DFT results

r²SCAN+rVV10 predicts that TeSeBr (Cmcm) has a centroid of the occupied Br 4p PDOS (EF = 0) of -2.73 eV.
r²SCAN+rVV10 gives ordered YSb0.5P0.5 (R-3m) a centroid of the occupied P 3p PDOS (EF = 0) of -2.65 eV.
DFT (r2SCAN) predicts that Sc4AsS4 (I4/m) has a centroid of the occupied S 3p PDOS (EF = 0) of -4.61 eV.
r²SCAN+rVV10 gives La6SiSe3S2 (C2/m) a centroid of the occupied Se 4p PDOS (EF = 0) of -4.16 eV, a sulfur 3p occupation number per atom of 4.5 and a centroid of the occupied S 3p PDOS (EF = 0) of -4.62 eV.
DFT (r2SCAN) predicts that Ni2LaCaP2 (P-3m1) has a centroid of the occupied P 3p PDOS (EF = 0) of -3.39 eV.
r²SCAN+rVV10 gives Bi2AgLa (P4/nmm) a centroid of the occupied Bi 6s PDOS (EF = 0) of -10.76 eV, a bismuth 6p occupation number per atom of 3.5 and a centroid of the occupied Bi 6p PDOS (EF = 0) of -2.32 eV.
r²SCAN+rVV10 predicts that ZrY2Te4 (C2/m) has a centroid of the occupied Te 5p PDOS (EF = 0) of -3.50 eV.
r²SCAN+rVV10 gives VTl3Sb3Se8 (R-3m) a centroid of the occupied Sb 5s PDOS (EF = 0) of -8.73 eV, an antimony 5p occupation number per atom of 2.4, a selenium 4p occupation number per atom of 4.5 and a centroid of the occupied Se 4p PDOS (EF = 0) of -2.96 eV.
DFT (r2SCAN) predicts that CoFeYP2 (I-4m2) has a centroid of the occupied P 3p PDOS (EF = 0) of -5.14 eV.
DFT (r2SCAN) predicts that InTiS2 (R-3m) has a centroid of the occupied S 3p PDOS (EF = 0) of -3.94 eV.
r²SCAN+rVV10 predicts that ordered SnTe0.8Se0.2 (I4/mmm) has a centroid of the occupied Te 5p PDOS (EF = 0) of -3.32 eV, a selenium 4p occupation number per atom of 4.5 and a centroid of the occupied Se 4p PDOS (EF = 0) of -3.42 eV.
DFT (r2SCAN) predicts that AuLa4C (C2/c) has a centroid of the occupied C 2p PDOS (EF = 0) of -2.04 eV.
DFT (r2SCAN) predicts that Ni4TbAs2 (P42/mnm) has a centroid of the occupied As 4p PDOS (EF = 0) of -4.74 eV.
r²SCAN+rVV10 gives Ce3NaRb4S8 (R-3m) a centroid of the occupied S 3p PDOS (EF = 0) of -2.20 eV.
r²SCAN+rVV10 gives La2SnBi4 (I4/mmm) a centroid of the occupied Sn 5p PDOS (EF = 0) of -2.61 eV, a bismuth 6s occupation number per atom of 1.7, a centroid of the occupied Bi 6s PDOS (EF = 0) of -10.88 eV, a bismuth 6p occupation number per atom of 3.2 and a centroid of the occupied Bi 6p PDOS (EF = 0) of -2.49 eV.
DFT (r2SCAN) predicts that ZrScAs2 (R-3m) has a centroid of the occupied As 4p PDOS (EF = 0) of -3.62 eV.
DFT (r2SCAN) gives Ag3NpS4 (P2/c) a centroid of the occupied S 3p PDOS (EF = 0) of -3.02 eV.
DFT (r2SCAN) predicts that PbCr3S5 (C2/m) has a centroid of the occupied S 3p PDOS (EF = 0) of -4.21 eV.
r²SCAN+rVV10 gives Y8Bi3AsTe4 (R-3m) a centroid of the occupied As 4s PDOS (EF = 0) of -11.42 eV, an arsenic 4p occupation number per atom of 4.0, a centroid of the occupied As 4p PDOS (EF = 0) of -3.39 eV, a tellurium 5s occupation number per atom of 1.6, a centroid of the occupied Te 5s PDOS (EF = 0) of -12.72 eV and a tellurium 5p occupation number per atom of 4.6.
r²SCAN+rVV10 gives La2Sc2CBi2 (I4/mmm) a centroid of the occupied C 2p PDOS (EF = 0) of -2.48 eV, a bismuth 6s occupation number per atom of 1.6, a centroid of the occupied Bi 6s PDOS (EF = 0) of -11.38 eV, a bismuth 6p occupation number per atom of 3.7 and a centroid of the occupied Bi 6p PDOS (EF = 0) of -2.95 eV.
r²SCAN+rVV10 predicts that Pu2MnNa3Se6 (C2/m) has a centroid of the occupied Se 4p PDOS (EF = 0) of -2.60 eV.
r²SCAN+rVV10 gives In2AuTe (R-3m) a centroid of the occupied Te 5s PDOS (EF = 0) of -11.30 eV, a tellurium 5p occupation number per atom of 4.2 and a centroid of the occupied Te 5p PDOS (EF = 0) of -2.98 eV.
DFT (r2SCAN) gives UCr6S8 (R-3) a centroid of the occupied S 3p PDOS (EF = 0) of -4.23 eV.
r²SCAN+rVV10 predicts that InBa2SbAs (P21/m) has a centroid of the occupied As 4p PDOS (EF = 0) of -1.70 eV.